[LDA] ZrRh3Zn2 [#164], neutral Zn-site vacancy (site 1 of 3), 36-atom cell: density of states within about 0.4 eV of the Fermi level = 0.423 states/eV per atom
[v2-sregTM] HoNiBi [F-43m], (110) surface, 4.5 Å film (remark: doubtful): work function = 3.36 eV
[HSE06] Mg2Pd4AuBi [#166], (11-20) facet, 6.8 Å film: density of states within about 0.2 eV of the Fermi level = 0.468 states/eV per atom
[LC-ωPBE] NaHgBiF6 [#143], neutral H interstitial defect, 27-atom cell (remark: doubtful): calculated widest gap near the Fermi level = 6.542 eV
[PBEsol] Y6AsN2S2 [#12] (remark: without LO-TO splitting): highest zone-center phonon = 367 cm⁻¹
[r2SCAN+rVV10] ferroelectric LiTaO3, Ta-site Co, 1 in 8: net spin moment of the cell = 4 μB, largest spin moment on one atom = 2.544 μB
[SOGGA] Ni2Sn [#194], (11-20) facet, 8.5 Å film: work function = 4.69 eV
[r²SCAN] MgRh4ZnGa2 [P4/mmm], Hg substituting for Zn, 1 in 4 (remark: doubtful): substitution energy = 1.88 eV
[PBEsol] SnGe3SeSTe2 [Pm]: density = 5.936 g/cm³, mean distance to the nearest neighbour = 2.746 Å, lattice constant a = 7.072 Å, lattice constant b = 4.077 Å, lattice constant c = 13.84 Å, β of the conventional cell = 99.71 °
[r²SCAN] B19 WIr [Pmma], (110) surface, 3.5 Å film: mean distance to the nearest neighbour = 2.424 Å, distance between the film's outermost nuclei = 2.189 Å, shortest distance between two atoms = 2.351 Å
[r2SCAN+D3(BJ)] TaSn3S4Se4 [Pm], Te substituting for Se (site 1 of 3), 1 in 8: density of states within about 0.4 eV of the Fermi level = 0.229 states/eV per atom
[HSE06] HgZn3S3Te [#156], (11-20) facet, 10.0 Å film: ionization energy = 5.77 eV
[SevenNet-0 (machine-learned potential)] Ni2CuIn2 [#164], (10-10) facet, 14.3 Å film: surface energy = 1.35 J/m²
[r2SCAN+SOC] SrCaAg3 [#63], (0 0 1) facet, 9.3 Å film: calculated band gap = 0.00 eV
[LDA] HfZrCN [#119], (1 0 0) facet, 4.6 Å film (remark: doubtful: it includes the strain energy of another functional's geometry): surface energy = 2.16 J/m²
[r²SCAN] CaSc4Ni5 [#123], (1 0 1) facet, 12.4 Å film: mean distance to the nearest neighbour = 2.617 Å, distance between the film's outermost nuclei = 11.41 Å, shortest distance between two atoms = 2.449 Å